Rh (001) on top of LaScO$_{3}$ (010) was studied in r2SCAN+rVV10 (remark: this method failed a lab check: a work of adhesion's change between two substrates), where its contact angle equals 116 degrees. the interface of PbZr$_{0.5}$Sn$_{0.5}$O$_{3}$ with PbSnO$_{3}$ grown on KTaO$_{3}$(001) was studied in a dielectric-dependent hybrid with spin–orbit coupling, where its hole barrier from the first layer into the second equals 0.178 eV, its calculated first layer's gap equals 3.10 eV and its calculated second layer's gap equals 3.18 eV. Within HSE06 with r2SCAN's spin-orbit shift, a ZrNI/GeH heterobilayer is found to have a calculated lower sheet's gap of 1.95 eV and a calculated upper sheet's gap of 1.17 eV. ScAlN$_{2}$ (100) [Pmc2$_{1}$] [wurtzite (11-20)] with a TiN (100) [Fm$\bar{3}$m] overlayer was studied in r2SCAN+rVV10 (remark: this method failed a lab check: work of separation), where its work of separation equals 1.16 J/m². a BeO (11$\bar{2}$0) [P6$_{3}$mc]/Ge (100) [Fd$\bar{3}$m] heterostructure was studied in r2SCAN+rVV10 with HSE06 band edges, where its valence offset (film less substrate) equals -4.59 eV and its conduction offset (film less substrate) equals 4.34 eV. BiOF (001) [P4/nmm] with an InGaSb$_{2}$ (100) [P$\bar{4}$m2] [zincblende (110)] overlayer was studied in r2SCAN+rVV10, where its work of separation equals 0.351 J/m², its shortest distance across equals 2.32 Å and its interface dipole equals 0.449 eV. an AlAs (110) [F$\bar{4}$3m]/Ca$_{4}$Bi$_{2}$O (001) [I4/mmm] heterostructure was studied in r2SCAN+rVV10 with HSE06 band edges, where its valence offset (film less substrate) equals -1.37 eV and its conduction offset (film less substrate) equals -0.316 eV. Within r2SCAN+rVV10, Rb$_{2}$S (110) [Fm$\bar{3}$m] with an Au (111) [Fm$\bar{3}$m] overlayer, coincidence cell 2 is found to have a shortest distance across of 2.50 Å and an interface dipole of 2.84 eV. a Li$_{2}$CeN$_{2}$ (0001) [P$\bar{3}$m1]/Tl$_{2}$O (0001) [R$\bar{3}$m] heterostructure was studied in r2SCAN+rVV10 with HSE06 band edges, where its valence offset (film less substrate) equals 0.572 eV and its conduction offset (film less substrate) equals 2.29 eV. CuInS$_{2}$ (101) [I$\bar{4}$2d] with an AgAlO$_{2}$ (10$\bar{1}$0) [P6$_{3}$/mmc] overlayer was studied in r2SCAN+rVV10, where its work of separation equals 0.731 J/m², its shortest distance across equals 2.16 Å and its interface dipole equals -0.941 eV. Within r2SCAN+rVV10, Ca$_{3}$SiO (100) [Pnma] with an Y$_{2}$SiO$_{5}$ (20$\bar{1}$) [C2/c] overlayer is found to have a work of separation of 1.19 J/m², a shortest distance across of 2.27 Å and an interface dipole of -0.181 eV. LaOF (101) [P4/nmm] with a Pt (111) [Fm$\bar{3}$m] overlayer was studied in r2SCAN+rVV10, where its shortest distance across equals 2.07 Å and its interface dipole equals 1.36 eV. Within r2SCAN+rVV10 with HSE06 band edges, a Ba$_{2}$NF (10$\bar{1}$4) [R$\bar{3}$m]/BaSnO$_{3}$ (100) [Pm$\bar{3}$m] heterostructure is found to have a valence offset (film less substrate) of 2.36 eV and a conduction offset (film less substrate) of 1.62 eV. RbBr (100) [Fm$\bar{3}$m] with an AlF$_{3}$ (01$\bar{1}$2) [R$\bar{3}$c] overlayer was studied in r2SCAN+rVV10, where its work of separation equals 0.340 J/m², its shortest distance across equals 2.58 Å and its interface dipole equals 1.45 eV. NaScO$_{2}$ (0001) [R$\bar{3}$m] with a Mg (0001) [P6$_{3}$/mmc] overlayer was studied in r2SCAN+rVV10, where its shortest distance across equals 3.53 Å and its interface dipole equals 1.83 eV. Within r2SCAN+rVV10, CaNb$_{2}$O$_{4}$ (010) [Pbcm] with a MoO$_{2}$ (101) [P4$_{2}$/mnm] overlayer is found to have a shortest distance across of 2.37 Å and an interface dipole of 1.49 eV. CaSO$_{4}$ (010) [Cmcm] with an Al (100) [Fm$\bar{3}$m] overlayer was studied in r2SCAN+rVV10 (remark: this method failed a lab check: work of separation), where its work of separation equals 0.223 J/m². Lu3Si5 on InAlAs2(110) was studied in r2SCAN with HSE06 band edges (remark: this method failed a lab check: a barrier's change between two contacts on one III–V crystal; this method failed a lab check: a barrier's change between two nitrides or other such compounds on Si or Ge), where its electron barrier equals 0.403 eV and its hole barrier equals 0.958 eV. P-6m2 MoC(10-10) on I-4 ZnGa2Te4(100) was studied in r2SCAN+rVV10, where its shortest distance across equals 2.00 Å and its interface dipole equals -0.00185 eV. the interface of InAs with In$_{0.8125}$Ga$_{0.1875}$As$_{0.875}$P$_{0.125}$ grown on In$_{0.81}$Al$_{0.19}$As(001) was studied in HSE06 with spin–orbit coupling, where its electron barrier from the first layer into the second equals 0.0761 eV, its hole barrier from the first layer into the second equals 0.0816 eV, its calculated first layer's gap equals 0.313 eV and its calculated second layer's gap equals 0.470 eV. a Bi$_{2}$Te$_{3}$/InSe heterobilayer was studied in r2SCAN+rVV10, where its binding energy equals 12.5 meV/Å², its spacing equals 3.57 Å and its interface dipole equals -0.0260 eV. a PtTe$_{2}$/WSe$_{2}$ heterobilayer was studied in r2SCAN+rVV10 with HSE06 band edges (remark: this method failed a lab check: barrier for holes), where its hole barrier from the lower sheet into the upper equals -0.651 eV. Within r2SCAN+rVV10 with HSE06 band edges, a MoTe$_{2}$/WSe$_{2}$ heterobilayer is found to have an electron barrier from the lower sheet into the upper of -0.228 eV. the NdS (100) [Fm$\bar{3}$m]/Li$_{3}$TaO$_{4}$ (010) [C2/c] interface was studied in r2SCAN+rVV10 with HSE06 band edges (remark: this method failed a lab check: a barrier's change between two metals on one substrate; 4f levels left out), where its electron barrier equals 0.860 eV and its hole barrier equals 5.30 eV. Within HSE06 with spin–orbit coupling, the interface of Al$_{0.125}$Ga$_{0.875}$N with Al$_{0.3125}$Ga$_{0.6875}$N grown on AlN(0001) is found to have an electron barrier from the first layer into the second of 0.231 eV, a calculated first layer's gap of 3.58 eV and a calculated second layer's gap of 3.97 eV. an In$_{3}$Zn gate electrode on a-HfO$_{2}$ was studied in r2SCAN (remark: a learned potential made the glass), where its work function of the parted electrode equals 3.96 eV and its unrelaxed work of separation equals 0.529 J/m². Ba$_{2}$Ir$_{3}$O$_{9}$(110) in I23 was studied in r2SCAN, where its surface energy equals 1.07 J/m². the Na (110) [Im$\bar{3}$m]/KErS$_{2}$ (0001) [R$\bar{3}$m] interface, coincidence cell 4 was studied in r2SCAN+rVV10 with HSE06 band edges (remark: this method failed a lab check: a barrier's change between two metals on one substrate; 4f levels left out), where its electron barrier equals 1.74 eV and its hole barrier equals 1.46 eV. Within r2SCAN with HSE06 band edges, Sc on an AlP (110) substrate (remark: this method failed a lab check: a barrier's change between two contacts on one III–V crystal; this method failed a lab check: a barrier's change between two nitrides or other such compounds on Si or Ge) is found to have an electron barrier of 0.279 eV and a hole barrier of 1.98 eV. AlAs (111)A [F$\bar{4}$3m] with an Al$_{2}$O$_{3}$ (0001) [R$\bar{3}$c] overlayer was studied in r2SCAN+rVV10, where its work of separation equals 1.43 J/m², its shortest distance across equals 1.88 Å and its interface dipole equals -1.51 eV. Within r2SCAN+rVV10, SrF$_{2}$ (110) [Fm$\bar{3}$m] with a Ba$_{2}$MgWO$_{6}$ (110) [Fm$\bar{3}$m] overlayer is found to have a work of separation of 0.960 J/m², a shortest distance across of 2.00 Å and an interface dipole of 2.12 eV. Within r2SCAN+rVV10, Ge$_{2}$Sb$_{2}$Te$_{5}$ (0001) [P$\bar{3}$m1] with a Pt (111) [Fm$\bar{3}$m] overlayer (remark: this method failed a lab check: work of separation) is found to have a work of separation of 1.62 J/m².